At the DFT (LDA) level, monoclinic WSnNb6S16 (Pm) (remark: doubtful: it includes the strain energy of another functional's geometry) shows an energy of mixing from Nb3WS8 and Nb3SnS8 in the R3m structure of 36.47 meV/atom.